Calculated properties

We ran MACE-MPA-0+D3(BJ) (machine-learned potential) on monoclinic GaAgSeSO8 [C2/m] (C2/m order with 100% unlike pairs) and found that its energy of formation is -1.2 eV per atom.

We ran SCAN on trigonal Au2PbBaAs2 [P-3m1] (remark: doubtful: it includes the strain energy of another functional's geometry) and found that its energy of formation is -0.6 eV per atom.

We ran r²SCAN+D3(BJ) on monoclinic LiP2VS6 [P2/c] (remark: not the ground state) and found that its energy of formation is -0.8 eV per atom.

When orthorhombic GaNaSe2 [Ibam] is calculated with LDA (remark: doubtful: it includes the strain energy of another functional's geometry), the energy of formation is -0.8 eV per atom.

We ran MACE-MPA-0 (machine-learned potential) on Sr2In2Bi [Cmmm] (remark: doubtful: it relaxed to a cell whose proportions differ from the given one's by over 8%) and found that its energy of formation is -0.5 eV per atom.

We ran PBEsol on tetragonal Al5AgCo4 [P4/mmm] and found that its energy of formation is -0.5 eV per atom.

When hexagonal InCa2 [P-62m] is calculated with r2SCAN, the energy of formation is -0.5 eV per atom.

When monoclinic MoCoSe4 [P2/c] is calculated with PET-OMat-S (machine-learned potential), the energy of formation is -0.3 eV per atom.

We ran PBEsol on TiInF6 [R-3] and found that its energy of formation is -2.9 eV per atom.

We ran MACE-MPA-0 (machine-learned potential) on orthorhombic Sn3Cu7Pd2 [Imm2] and found that its energy of formation is -0.1 eV per atom.

When rhombohedral CuB2GeO6 [R-3] is calculated with r2SCAN, the energy of formation is -1.9 eV per atom.

When orthorhombic Al3InP3As [Pmm2] is calculated with PBEsol, the energy of formation is -0.4 eV per atom.

When tetragonal Al4AuCuHf6 [I4/mmm] is calculated with r2SCAN, the energy of formation is -0.4 eV per atom.

We ran TM on tetragonal VPtGeSi [P4mm] and found that its energy of formation is -0.4 eV per atom.

We ran optPBE-vdW on hexagonal Al3OsHf2 [P63/mmc] and found that its energy of formation is -0.6 eV per atom.

When hexagonal PdFeS2 [P-6m2] is calculated with MACE-MPA-0 (machine-learned potential), the energy of formation is -0.3 eV per atom.